Q: What does DFT (PBEsol) give for V$_3$B$_4$ [Immm]?
A: The DOS within ~0.2 eV of E$_F$ is 0.410 states/eV per atom.

Task: estimate the PBE0@PBE result for the (11$\bar{2}$0) surface of CuPt-ordered In$_2$PAs (thickness t = 4.2 Å).
Answer: VBM depth below vacuum 5.94 eV

Task: estimate the DFT (PBEsol) result for the (11$\bar{2}$0) surface of KSrCO$_3$F [P$\bar{6}$m2] (thickness t = 10.5 Å).
Answer: surface energy per unit area 0.45 J/m²

Task: estimate the DFT (PBEsol) result for a N$_{O}$ center (site 1 of 5) in Ba$_2$ScTaO$_6$ [Pmm2] (1-in-24 replacement).
Answer: lattice parameter along the a axis 4.104 angstrom, lattice parameter b 8.264 angstrom, c-axis length 4.084 angstrom, average distance from the dopant site to its 2 nearest neighbors 1.973 angstrom and relative change in volume per atom 0.223 %

Task: estimate the PET-OMAD-S (machine-learned potential) result for HfNbAlC [P$\bar{3}$m1].
Answer: Voigt–Reuss–Hill shear modulus 95.36 GPa, E$_{Hill}$ 233.9 GPa, C$_{11}$ 258.6 GPa, C$_{12}$ 75.66 GPa, C$_{13}$ 90.57 GPa and C$_{33}$ 251.8 GPa

Task: estimate the DFT-LDA result for a neutral v$_{Sb}$ center in a sheet of GeYSbTe$_4$ (28-atom simulation cell) (remark: doubtful).
Answer: total spin magnetic moment of the cell 0.299 μB and largest local magnetic moment (spin contribution) 0.047 μB

Task: estimate the PBE0@PBE result for a nanosheet of epsilon-InSe (layer count 3).
Answer: VBM depth below vacuum 6.11 eV

Q: What does r2SCAN+rVV10 give for a neutral Va$_{Co}$ center in VCo$_2$Al [Fm$\bar{3}$m] (32-atom simulation cell, with respect to the elemental phases) (remark: doubtful: it includes the strain energy of another functional's geometry)?
A: The ΔE$_f$ is 2.11 eV.

Task: estimate the PET-OMAD-S (machine-learned potential) result for an As$_{P}$ center in In$_2$PSb [R3m] (1-in-7 replacement).
Answer: ΔE$_{sub}$ -0.12 eV

Q: What does r2SCAN meta-GGA give for Hf$_2$WTiC$_4$ [C2/m]?
A: The DOS within ~0.4 eV of E$_F$ is 0.285 states/eV per atom.

Q: What does DFT (PBE) give for a neutral v$_{Ir}$ center in IrCo [R$\bar{3}$m] (biaxially strained by -1.5% in the (0001) plane ({111} in cubic notation), cell of 32 atoms, iridium-rich conditions) (remark: not the ground state)?
A: The ΔE$_f$ is 1.75 eV.

Task: estimate the RPBE+D3 result for a nanosheet of 1T-SnSSe (1-layer-thick film) (remark: doubtful).
Answer: VBM depth below vacuum 5.89 eV

Q: What does DFT (PBE) give for the (001) surface of AuGa [Pnma] (6.5 Å film)?
A: The mean NN distance is 2.628 angstrom, the separation of the film's two opposite outermost atomic planes is 5.108 angstrom and the min. internuclear distance is 2.621 angstrom.

Q: What does PET-OMAD-S (machine-learned potential) give for W$_2$MoS$_8$O [Cmmm]?
A: The Voigt–Reuss–Hill shear modulus is 39.15 GPa, the E$_{Hill}$ is 100.7 GPa, the highest Γ-point phonon frequency of the simulation cell is 518.5 cm^-1, the Poisson's ratio (Hill) is 0.287, the longitudinal acoustic velocity (polycrystalline average) is 5.766 km/s and the S-wave velocity of the polycrystalline material is 3.153 km/s.

Q: What does r2SCAN+rVV10 give for Hf$_5$Se$_6$Te$_4$ [P3m1] (remark: doubtful: it includes the strain energy of another functional's geometry)?
A: The formation enthalpy is -1.30 eV per atom.

Q: What does r2SCAN meta-GGA give for Ta$_2$Te [P4/nmm]?
A: The DOS within ~0.2 eV of E$_F$ is 0.646 states/eV per atom.

Task: estimate the DFT (PBEsol) result for a N$_{O}$ center (next to 1 Ge) in Hf$_2$GeSiO$_8$ [I$\bar{4}$] (with 12.5% nitrogen).
Answer: total spin magnetic moment of the cell 1 μB and largest local magnetic moment (spin contribution) 0.277 μB

Task: estimate the PBE+D3(BJ) result for a nanosheet of WSeS [C2/m] (layer count 3).
Answer: VBM depth below vacuum 4.93 eV

Task: estimate the MACE-MPA-0 (machine-learned potential) result for InAl3O6 [Cm].
Answer: formation enthalpy -2.74 eV per atom

Q: What does r2SCAN meta-GGA give for the (100) surface of matlockite-type BaFCl (thickness t = 10.9 Å)?
A: The VBM depth below vacuum is 6.32 eV.

Q: What does DFT (PBE) give for V$_3$MoCo$_4$Si$_4$ [P$\bar{4}$3m]?
A: The lattice parameter along the a axis is 5.450 angstrom.

Q: What does PET-OMat-S (machine-learned potential) give for InAlN2 [Pmn21]?
A: The mean atomic volume is 13.1 Å³ per atom.

Q: What does DFT (PBEsol) give for the (001) surface of HgSb4 [P21/c] (14.3 Å film)?
A: The vacuum work function is 4.42 eV.

Q: What does RPBE+D3 give for a sheet of BiSbSeTe2 [R3m] (2 layers)?
A: The CBM effective mass is 0.11 m₀.